Computed values

We ran RPBE on rescaled rev-vdW-DF2 geometries on Sc in place of one Ir atom in the top plane of the Ir(111) surface (remark: the same calculation in rev-vdW-DF2 missed its lab check on pure metals) and found that its substitution energy (Sc taken from solid Sc, Ir returned to solid Ir) is -2.56 eV and its segregation energy (from the like site 4.4 Å deep, negative if this site is favored) is -0.65 eV.